Relaxed structures from a DFT study of Ge on Zr's site next to Si on Zr's site in ZrO2 (P21/c)

They can include metastable forms, forms that only their symmetry keeps from distorting, and reference structures, such as a clean host or a free molecule. Many lattices were held, and may come from another functional. Learned potentials proposed many of the starting structures, and made any amorphous part.

A supercell with the defect (1 Ge, 48 O, 1 Si and 22 Zr atoms), relaxed in r2SCAN:
72
Lattice="-6.0151 5.2249 5.2704 -6.0151 -5.2249 5.2704 3.43 0 10.5114" pbc="T T T"
O -3.452 0.847 3.415
Ge -1.97 -0.246 3.623
Zr -4.632 -2.802 4.139
Zr -4.673 2.351 4.185
O -2.764 -1.65 4.436
O -1.101 0.96 4.779
O -5.542 -1.172 5.278
O -5.796 3.918 5.461
O -0.445 -1.493 5.605
O -3.815 -3.52 5.951
O -3.914 1.674 6.017
Zr -2.143 -2.37 6.394
Zr -2.323 2.872 6.425
Zr -5.191 -4.854 6.703
Zr 0.055 0.161 6.713
Zr -5.149 0.196 6.803
O -3.405 -0.925 7.127
O -6.79 -3.287 7.308
O -1.476 1.35 7.656
O -6.658 1.494 7.802
O -1.077 -1.322 8.077
O -6.397 4.175 8.152
O -6.061 -1.022 8.277
O -4.41 -4.166 8.542
O -9.427 0.915 8.607
O -4.239 1.065 8.626
O 0.846 0.934 8.653
Zr -2.683 -0.213 8.981
Zr 2.543 -0.244 8.971
Zr -7.766 -0.22 9.073
Zr -5.628 -2.76 9.342
Zr -5.566 2.438 9.451
O -9.016 -1.701 9.775
O -3.902 -1.641 9.802
O -3.857 3.591 9.776
O -1.904 1.284 10.338
O -7.048 1.2 10.436
O -1.538 -1.294 10.657
O -6.709 -1.388 10.755
O -4.839 -3.562 11.206
O -4.662 1.579 11.297
O 0.293 1.763 11.369
Zr -3.119 -2.433 11.612
Zr -3.037 2.828 11.623
Zr -0.9 0.168 12.029
Zr -5.936 0.177 12.096
O -9.524 -0.87 12.39
O 0.853 -0.839 12.378
O -4.229 4.299 12.371
O -4.371 -1.106 12.574
O -2.361 -3.914 12.944
O -7.506 1.337 13.034
O -2.385 1.294 13.046
O -1.932 -1.358 13.223
O -7.166 -1.326 13.348
O -1.893 3.851 13.289
O -5.195 0.837 14.001
Zr -8.723 -0.169 14.257
Zr -3.433 -0.283 14.354
Zr -6.401 -2.842 14.624
Zr -6.398 2.381 14.681
O -4.72 3.538 15.015
O -4.536 -1.863 15.31
O -2.639 -4.049 15.473
O -8 1.274 15.636
O -2.876 1.29 15.682
O -7.48 -1.273 15.923
O -5.636 1.698 16.572
Si -4.472 -2.434 16.916
Zr -3.94 2.872 16.917
Zr -6.825 0.215 17.3
O -5.038 -1.078 17.667

A supercell with the defect (1 Ge, 48 O, 1 Si and 22 Zr atoms), relaxed in HSE06:
72
Lattice="-6.0151 5.2249 5.2704 -6.0151 -5.2249 5.2704 3.43 0 10.5114" pbc="T T T"
O -3.441 0.854 3.409
Ge -1.97 -0.248 3.626
Zr -4.623 -2.8 4.145
Zr -4.667 2.352 4.193
O -2.764 -1.636 4.454
O -1.087 0.954 4.763
O -5.546 -1.165 5.277
O -5.81 3.92 5.468
O -0.446 -1.498 5.615
O -3.81 -3.516 5.946
O -3.908 1.674 6.016
Zr -2.142 -2.366 6.398
Zr -2.326 2.881 6.43
Zr -5.187 -4.846 6.699
Zr 0.061 0.158 6.716
Zr -5.141 0.196 6.809
O -3.406 -0.93 7.14
O -6.785 -3.286 7.284
O -1.465 1.353 7.65
O -6.639 1.502 7.794
O -1.087 -1.324 8.085
O -6.411 4.177 8.151
O -6.071 -1.022 8.281
O -4.414 -4.16 8.533
O -9.417 0.925 8.595
O 0.85 0.939 8.643
O -4.239 1.057 8.627
Zr -2.687 -0.22 8.986
Zr 2.54 -0.248 8.97
Zr -7.768 -0.223 9.073
Zr -5.622 -2.76 9.35
Zr -5.56 2.434 9.458
O -9.022 -1.687 9.793
O -3.904 -1.642 9.811
O -3.858 3.595 9.782
O -1.899 1.279 10.336
O -7.037 1.197 10.428
O -1.55 -1.295 10.669
O -6.718 -1.388 10.761
O -4.837 -3.566 11.202
O -4.661 1.583 11.291
O 0.296 1.75 11.355
Zr -3.122 -2.432 11.616
Zr -3.04 2.83 11.623
Zr -0.898 0.165 12.04
Zr -5.929 0.182 12.1
O -9.524 -0.868 12.401
O 0.836 -0.861 12.393
O -4.23 4.295 12.379
O -4.364 -1.096 12.573
O -2.351 -3.911 12.934
O -7.496 1.337 13.03
O -2.371 1.297 13.045
O -1.94 -1.356 13.233
O -1.906 3.851 13.298
O -7.173 -1.327 13.357
O -5.188 0.847 13.987
Zr -8.725 -0.171 14.256
Zr -3.43 -0.282 14.358
Zr -6.405 -2.852 14.626
Zr -6.394 2.376 14.685
O -4.727 3.547 15.027
O -4.548 -1.854 15.314
O -2.612 -4.062 15.456
O -7.992 1.273 15.63
O -2.861 1.292 15.678
O -7.491 -1.275 15.933
O -5.629 1.682 16.557
Si -4.48 -2.436 16.913
Zr -3.945 2.874 16.916
Zr -6.827 0.218 17.303
O -5.053 -1.093 17.681

A supercell with the defect (1 Ge, 48 O, 1 Si and 22 Zr atoms), relaxed in PBEsol:
72
Lattice="-6.0151 5.2249 5.2704 -6.0151 -5.2249 5.2704 3.43 0 10.5114" pbc="T T T"
O -3.457 0.849 3.415
Ge -1.968 -0.251 3.627
Zr -4.638 -2.809 4.14
Zr -4.673 2.348 4.189
O -2.775 -1.656 4.445
O -1.089 0.963 4.787
O -5.559 -1.177 5.282
O -5.796 3.921 5.458
O -0.449 -1.486 5.602
O -3.82 -3.514 5.954
O -3.914 1.68 6.024
Zr -2.141 -2.364 6.396
Zr -2.321 2.884 6.426
Zr -5.19 -4.851 6.704
Zr 0.051 0.169 6.715
Zr -5.153 0.2 6.805
O -3.404 -0.918 7.124
O -6.777 -3.3 7.317
O -1.48 1.353 7.661
O -6.656 1.489 7.801
O -1.078 -1.324 8.077
O -6.394 4.158 8.142
O -6.061 -1.029 8.275
O -4.412 -4.179 8.549
O -9.428 0.911 8.609
O -4.247 1.051 8.635
O 0.843 0.929 8.651
Zr 2.542 -0.251 8.971
Zr -2.68 -0.22 8.981
Zr -7.762 -0.225 9.072
Zr -5.625 -2.765 9.344
Zr -5.566 2.428 9.457
O -9.015 -1.702 9.777
O -3.895 -1.655 9.792
O -3.854 3.582 9.774
O -1.907 1.281 10.343
O -7.048 1.202 10.438
O -1.541 -1.292 10.658
O -6.71 -1.378 10.753
O -4.841 -3.55 11.214
O -4.667 1.594 11.303
O 0.296 1.757 11.36
Zr -3.115 -2.425 11.614
Zr -3.034 2.837 11.625
Zr -0.904 0.172 12.03
Zr -5.94 0.188 12.097
O -9.52 -0.863 12.391
O 0.845 -0.845 12.376
O -4.229 4.307 12.366
O -4.36 -1.083 12.558
O -2.359 -3.908 12.948
O -7.506 1.338 13.038
O -2.382 1.298 13.049
O -1.933 -1.357 13.226
O -7.165 -1.326 13.347
O -1.898 3.851 13.289
O -5.193 0.84 14
Zr -3.428 -0.28 14.35
Zr -8.718 -0.176 14.263
Zr -6.411 -2.85 14.624
Zr -6.4 2.374 14.683
O -4.721 3.535 15.016
O -4.549 -1.857 15.289
O -2.645 -4.05 15.475
O -7.997 1.271 15.642
O -2.871 1.29 15.684
O -7.484 -1.271 15.922
O -5.634 1.699 16.572
Si -4.458 -2.431 16.906
Zr -3.935 2.877 16.917
Zr -6.827 0.222 17.301
O -5.04 -1.071 17.669

A supercell with the defect (1 Ge, 48 O, 1 Si and 22 Zr atoms), relaxed in RPBE:
72
Lattice="-6.0151 5.2249 5.2704 -6.0151 -5.2249 5.2704 3.43 0 10.5114" pbc="T T T"
O -3.469 0.845 3.422
Ge -1.966 -0.24 3.625
Zr -4.641 -2.811 4.138
Zr -4.68 2.352 4.182
O -2.772 -1.665 4.422
O -1.109 0.978 4.801
O -5.562 -1.189 5.295
O -5.785 3.922 5.454
O -0.448 -1.482 5.592
O -3.821 -3.522 5.957
O -3.919 1.675 6.022
Zr -2.144 -2.367 6.392
Zr -2.321 2.87 6.419
Zr -5.196 -4.852 6.707
Zr 0.05 0.165 6.712
Zr -5.158 0.196 6.799
O -3.405 -0.921 7.113
O -6.792 -3.3 7.337
O -1.488 1.347 7.658
O -6.671 1.491 7.802
O -1.069 -1.323 8.074
O -6.376 4.168 8.146
O -6.051 -1.026 8.274
O -4.407 -4.171 8.552
O -9.436 0.904 8.619
O -4.24 1.066 8.63
O 0.84 0.925 8.662
Zr -2.683 -0.216 8.978
Zr 2.544 -0.245 8.972
Zr -7.763 -0.224 9.071
Zr -5.63 -2.763 9.343
Zr -5.569 2.432 9.446
O -9.008 -1.713 9.755
O -3.899 -1.644 9.794
O -3.858 3.587 9.766
O -1.915 1.284 10.341
O -7.057 1.202 10.436
O -1.53 -1.292 10.654
O -6.701 -1.384 10.754
O -4.838 -3.557 11.217
O -4.665 1.582 11.306
O 0.292 1.77 11.374
Zr -3.116 -2.429 11.614
Zr -3.037 2.833 11.622
Zr -0.905 0.176 12.024
Zr -5.941 0.179 12.095
O 0.867 -0.815 12.349
O -9.522 -0.87 12.378
O -4.226 4.306 12.36
O -4.368 -1.099 12.563
O -2.37 -3.912 12.952
O -7.515 1.338 13.034
O -2.401 1.297 13.047
O -1.921 -1.357 13.225
O -7.158 -1.329 13.342
O -1.883 3.853 13.282
O -5.204 0.825 14.018
Zr -8.719 -0.176 14.257
Zr -3.434 -0.284 14.353
Zr -6.406 -2.845 14.621
Zr -6.4 2.378 14.679
O -4.713 3.526 14.998
O -4.54 -1.871 15.28
O -2.674 -4.034 15.489
O -8.008 1.272 15.641
O -2.887 1.287 15.684
O -7.473 -1.27 15.915
O -5.643 1.715 16.589
Si -4.451 -2.43 16.903
Zr -3.937 2.878 16.916
Zr -6.826 0.218 17.296
O -5.017 -1.053 17.643
